Calculated properties

Crystal  Symmetry  Method  Result
Sc4RhPd2Ga  R-3m  DFT-r2SCAN  E_form -0.88 eV per atom
CaMgNi  P6̄2m  DFT-r2SCAN  Mg–Ni nearest-neighbor distance 2.71 angstrom; Ca–Ni nearest-neighbor distance 3.00 angstrom